First-principles data

When Cu3Ba2O5 (space group Cmmm, #65) is calculated with Boltzmann equation in the hybrid HSE06 (remark: without scattering by spins), the max/min LTC anisotropy at 300 K (DFT-HSE06 + BTE) is 2.13, the HSE06-BTE phonon thermal conductivity at 300 K, minimised over all directions is 3.15 W/mK and the Tr(κph)/3 at 300 K at the HSE06 level is 4.98 W/mK.
We ran Boltzmann equation in the hybrid HSE06+D3 on InScS3 (space group Cmc21, #36) and found that its max/min LTC anisotropy at 300 K (DFT-HSE06 + BTE) is 5.11, its off-diagonal fraction κOD/κL at 300 K from phonon Boltzmann transport at the HSE06 level is 2.28 %, its average fractional linewidth Γ/ω at T = 300 K from the HSE06 phonon BTE is 1.65 %, its HSE06 lattice thermal conductivity along the least conductive direction at 300 K is 1.70 W/mK and its average lattice thermal conductivity at 300 K from the Boltzmann transport equation (HSE06) is 5.54 W/mK.
We ran Boltzmann equation in the hybrid HSE06 on Ba3FeNb2O9 (space group P-3m1) (remark: without scattering by spins, k-mesh untested) and found that its max/min LTC anisotropy at 300 K (DFT-HSE06 + BTE) is 1.18, its HSE06-BTE phonon thermal conductivity at 300 K, minimised over all directions is 3.31 W/mK and its Tr(κph)/3 at 300 K at the HSE06 level is 3.68 W/mK.
When CoAs2O6 (space group P-31m) is calculated with Boltzmann equation in the hybrid HSE06 (remark: without scattering by spins), the max/min LTC anisotropy at 300 K (DFT-HSE06 + BTE) is 2.20, the HSE06-BTE phonon thermal conductivity at 300 K, minimised over all directions is 10.69 W/mK, the average lattice thermal conductivity at 300 K from the Boltzmann transport equation (HSE06) is 19.22 W/mK and the orientation-averaged phonon thermal conductivity at 300 K for a crystallite size of 50 nm, calculated with the HSE06 hybrid functional is 9.7 W/mK.
We ran Boltzmann equation in the hybrid HSE06 on Ni2GeO4 (nickel orthogermanate) (space group Pnma, #62) (remark: without scattering by spins) and found that its max/min LTC anisotropy at 300 K (DFT-HSE06 + BTE) is 1.74, its HSE06-BTE phonon thermal conductivity at 300 K, minimised over all directions is 7.09 W/mK and its Tr(κph)/3 at 300 K at the HSE06 level is 9.83 W/mK.
We ran Boltzmann equation in the hybrid HSE06 on CrCdIO6 (space group P312, #149) (remark: without scattering by spins) and found that its max/min LTC anisotropy at 300 K (DFT-HSE06 + BTE) is 2.20, its HSE06-BTE phonon thermal conductivity at 300 K, minimised over all directions is 4.99 W/mK and its Tr(κph)/3 at 300 K at the HSE06 level is 8.99 W/mK.
When CrIn3Mg2S8 (space group R-3m, #166) is calculated with Boltzmann equation in the hybrid HSE06 (remark: without scattering by spins), the max/min LTC anisotropy at 300 K (DFT-HSE06 + BTE) is 1.02, the HSE06-BTE phonon thermal conductivity at 300 K, minimised over all directions is 6.84 W/mK and the Tr(κph)/3 at 300 K at the HSE06 level is 6.92 W/mK.
We ran Boltzmann equation in the hybrid HSE06 on CuCr2O4 (space group I41/amd) (remark: without scattering by spins) and found that its max/min LTC anisotropy at 300 K (DFT-HSE06 + BTE) is 1.27, its HSE06-BTE phonon thermal conductivity at 300 K, minimised over all directions is 6.05 W/mK and its Tr(κph)/3 at 300 K at the HSE06 level is 7.1 W/mK.
We ran Boltzmann equation in the hybrid HSE06 on Ni2CuTeO6 (space group P1, #1) (remark: without scattering by spins) and found that its max/min LTC anisotropy at 300 K (DFT-HSE06 + BTE) is 1.43, its HSE06-BTE phonon thermal conductivity at 300 K, minimised over all directions is 5.99 W/mK and its Tr(κph)/3 at 300 K at the HSE06 level is 7.51 W/mK.
When V2O5 (Pmmn) is measured, the thermal conductivity is 4.4 W/(m K) (298 K). When α-vanadia (space group Pmmn, #59) is calculated with Boltzmann equation in the hybrid HSE06+D3, the max/min LTC anisotropy at 300 K (DFT-HSE06 + BTE) is 3.90, the HSE06 coherence fraction κC/(κP + κC) at 300 K is 5.21 %, the HSE06 average phonon linewidth-to-frequency ratio at 300 K is 2.3 %, the HSE06-BTE phonon thermal conductivity at 300 K, minimised over all directions is 2.69 W/mK and the average lattice thermal conductivity at 300 K from the Boltzmann transport equation (HSE06) is 6.53 W/mK.
When GaInAg2O4 (space group P-3m1, #164) is calculated with Boltzmann equation in the hybrid HSE06, the max/min LTC anisotropy at 300 K (DFT-HSE06 + BTE) is 1.65, the HSE06-BTE phonon thermal conductivity at 300 K, minimised over all directions is 10.17 W/mK, the HSE06 average phonon linewidth-to-frequency ratio at 300 K is 2.5 % and the average lattice thermal conductivity at 300 K from the Boltzmann transport equation (HSE06) is 12.36 W/mK.
When NiWO4 (space group P2/c) is calculated with Boltzmann equation in the hybrid HSE06 (remark: without scattering by spins), the max/min LTC anisotropy at 300 K (DFT-HSE06 + BTE) is 1.85, the HSE06-BTE phonon thermal conductivity at 300 K, minimised over all directions is 5.68 W/mK and the average lattice thermal conductivity at 300 K from the Boltzmann transport equation (HSE06) is 7.77 W/mK.
When FeTi2O5 (space group Cmcm) is calculated with Boltzmann equation in the hybrid HSE06 (remark: without scattering by spins), the max/min LTC anisotropy at 300 K (DFT-HSE06 + BTE) is 1.17, the HSE06-BTE phonon thermal conductivity at 300 K, minimised over all directions is 6.82 W/mK and the Tr(κph)/3 at 300 K at the HSE06 level is 7.25 W/mK.
When CrSrF4 (space group I4/mcm, #140) is calculated with Boltzmann equation in the hybrid HSE06 (remark: without scattering by spins), the max/min LTC anisotropy at 300 K (DFT-HSE06 + BTE) is 1.13, the HSE06-BTE phonon thermal conductivity at 300 K, minimised over all directions is 3.46 W/mK and the Tr(κph)/3 at 300 K at the HSE06 level is 3.6 W/mK.
When Cu3Sr2O5 (space group Cmmm, #65) is calculated with Boltzmann equation in the hybrid HSE06 (remark: without scattering by spins), the max/min LTC anisotropy at 300 K (DFT-HSE06 + BTE) is 2.00, the HSE06-BTE phonon thermal conductivity at 300 K, minimised over all directions is 4.45 W/mK and the Tr(κph)/3 at 300 K at the HSE06 level is 6.45 W/mK.
We ran Boltzmann equation in the hybrid HSE06 on PbLa2O (space group P4/nmm, #129) (remark: without scattering by electrons; metallic, and in good metals electrons carry most of the heat; the lattice part leaves out scattering by electrons, so may be too high) and found that its max/min LTC anisotropy at 300 K (DFT-HSE06 + BTE) is 2.57, its HSE06-BTE phonon thermal conductivity at 300 K, minimised over all directions is 2.75 W/mK and its Tr(κph)/3 at 300 K at the HSE06 level is 5.64 W/mK.
When Mo2O3 (dimolybdenum trioxide) (space group R-3c, #167) is calculated with Boltzmann equation in the hybrid HSE06 (remark: without scattering by electrons), the max/min LTC anisotropy at 300 K (DFT-HSE06 + BTE) is 1.39, the HSE06-BTE phonon thermal conductivity at 300 K, minimised over all directions is 42.75 W/mK and the Tr(κph)/3 at 300 K at the HSE06 level is 48.27 W/mK.
When NiBi2O6 (space group P42/mnm, #136) is calculated with Boltzmann equation in the hybrid HSE06 (remark: without scattering by spins), the max/min LTC anisotropy at 300 K (DFT-HSE06 + BTE) is 1.14, the HSE06-BTE phonon thermal conductivity at 300 K, minimised over all directions is 12.12 W/mK and the average lattice thermal conductivity at 300 K from the Boltzmann transport equation (HSE06) is 12.68 W/mK.
We ran Boltzmann equation in the hybrid HSE06 on Ga2VO4 (space group Imma) (remark: without scattering by spins) and found that its max/min LTC anisotropy at 300 K (DFT-HSE06 + BTE) is 1.06, its HSE06-BTE phonon thermal conductivity at 300 K, minimised over all directions is 24.74 W/mK and its Tr(κph)/3 at 300 K at the HSE06 level is 25.26 W/mK.
When MoLa3O6 (space group R-3, #148) is calculated with Boltzmann equation in the hybrid HSE06 (remark: without scattering by spins), the max/min LTC anisotropy at 300 K (DFT-HSE06 + BTE) is 1.48, the HSE06-BTE phonon thermal conductivity at 300 K, minimised over all directions is 4.94 W/mK and the Tr(κph)/3 at 300 K at the HSE06 level is 6.52 W/mK.
When NiO (Fm-3m) is measured, the thermal conductivity is 20 W/(m K) (ceramic, 300 K, 11.5% porosity). We ran Boltzmann equation in the hybrid HSE06 on cubic nickel monoxide (remark: without scattering by spins) and found that its max/min LTC anisotropy at 300 K (DFT-HSE06 + BTE) is 1.00, its HSE06-BTE phonon thermal conductivity at 300 K, minimised over all directions is 39.92 W/mK and its Tr(κph)/3 at 300 K at the HSE06 level is 39.9 W/mK.
When Gd4Te7 (space group P-4m2, #115) is calculated with Boltzmann equation in the hybrid HSE06 (remark: without scattering by electrons or spins, k-mesh untested; metallic, and in good metals electrons carry most of the heat; the lattice part leaves out scattering by electrons, so may be too high), the max/min LTC anisotropy at 300 K (DFT-HSE06 + BTE) is 1.78, the HSE06-BTE phonon thermal conductivity at 300 K, minimised over all directions is 0.81 W/mK, the average lattice thermal conductivity at 300 K from the Boltzmann transport equation (HSE06) is 1.23 W/mK and the orientation-averaged phonon thermal conductivity at 300 K for a crystallite size of 50 nm, calculated with the HSE06 hybrid functional is 1.1 W/mK.
We ran Boltzmann equation in the hybrid HSE06 on HgCu2GeTe2Se2 (space group C2, #5) (remark: k-mesh untested) and found that its max/min LTC anisotropy at 300 K (DFT-HSE06 + BTE) is 1.27, its HSE06-BTE phonon thermal conductivity at 300 K, minimised over all directions is 1.57 W/mK and its Tr(κph)/3 at 300 K at the HSE06 level is 1.84 W/mK.
We ran Boltzmann equation in the hybrid HSE06 on Sr2Mn2O5 (space group Pbam) (remark: without scattering by spins) and found that its max/min LTC anisotropy at 300 K (DFT-HSE06 + BTE) is 1.56, its HSE06-BTE phonon thermal conductivity at 300 K, minimised over all directions is 4.01 W/mK, its average lattice thermal conductivity at 300 K from the Boltzmann transport equation (HSE06) is 4.86 W/mK and its orientation-averaged phonon thermal conductivity at 300 K for a crystallite size of 50 nm, calculated with the HSE06 hybrid functional is 3.4 W/mK.
We ran Boltzmann equation in the hybrid HSE06 on orthorhombic perovskite gadolinium orthogallate (remark: without scattering by spins) and found that its max/min LTC anisotropy at 300 K (DFT-HSE06 + BTE) is 1.19, its HSE06-BTE phonon thermal conductivity at 300 K, minimised over all directions is 5.78 W/mK and its Tr(κph)/3 at 300 K at the HSE06 level is 6.46 W/mK.
We ran Boltzmann equation in the hybrid HSE06 on CuGd2KS4 (space group Cmcm, #63) (remark: without scattering by spins) and found that its max/min LTC anisotropy at 300 K (DFT-HSE06 + BTE) is 2.05, its HSE06-BTE phonon thermal conductivity at 300 K, minimised over all directions is 1.79 W/mK and its Tr(κph)/3 at 300 K at the HSE06 level is 2.52 W/mK.
When NiSiO3 (nickel metasilicate) (space group C2/c, #15) is calculated with Boltzmann equation in the hybrid HSE06 (remark: without scattering by spins), the max/min LTC anisotropy at 300 K (DFT-HSE06 + BTE) is 2.41, the HSE06-BTE phonon thermal conductivity at 300 K, minimised over all directions is 3.30 W/mK and the Tr(κph)/3 at 300 K at the HSE06 level is 5.08 W/mK.
We ran Boltzmann equation in the hybrid HSE06 on AuNi2TeO6 (space group P1, #1) (remark: without scattering by spins) and found that its max/min LTC anisotropy at 300 K (DFT-HSE06 + BTE) is 1.66, its HSE06-BTE phonon thermal conductivity at 300 K, minimised over all directions is 4.18 W/mK and its Tr(κph)/3 at 300 K at the HSE06 level is 5.7 W/mK.
We ran Boltzmann equation in the hybrid HSE06+D3 on InAsTe3 (space group P21/m, #11) (remark: without scattering by electrons, k-mesh untested) and found that its max/min LTC anisotropy at 300 K (DFT-HSE06 + BTE) is 2.65, its HSE06-BTE phonon thermal conductivity at 300 K, minimised over all directions is 0.78 W/mK, its average lattice thermal conductivity at 300 K from the Boltzmann transport equation (HSE06) is 1.49 W/mK and its orientation-averaged phonon thermal conductivity at 300 K for a crystallite size of 20 nm, calculated with the HSE06 hybrid functional is 0.833 W/mK.
We ran Boltzmann equation in the hybrid HSE06 on Cu2GdO4 (space group C2/c, #15) (remark: without scattering by spins) and found that its max/min LTC anisotropy at 300 K (DFT-HSE06 + BTE) is 1.26, its HSE06-BTE phonon thermal conductivity at 300 K, minimised over all directions is 11.84 W/mK and its Tr(κph)/3 at 300 K at the HSE06 level is 13.85 W/mK.
We ran Boltzmann equation in the hybrid HSE06 on V2CaO5 (space group Pmmn, #59) (remark: without scattering by spins) and found that its max/min LTC anisotropy at 300 K (DFT-HSE06 + BTE) is 1.94, its HSE06-BTE phonon thermal conductivity at 300 K, minimised over all directions is 3.61 W/mK, its average lattice thermal conductivity at 300 K from the Boltzmann transport equation (HSE06) is 5.49 W/mK and its orientation-averaged phonon thermal conductivity at 300 K for a crystallite size of 20 nm, calculated with the HSE06 hybrid functional is 3.32 W/mK.
When CrP2O7 (space group P21, #4) is calculated with Boltzmann equation in the hybrid HSE06 (remark: without scattering by spins), the max/min LTC anisotropy at 300 K (DFT-HSE06 + BTE) is 1.75, the HSE06-BTE phonon thermal conductivity at 300 K, minimised over all directions is 3.60 W/mK and the Tr(κph)/3 at 300 K at the HSE06 level is 4.69 W/mK.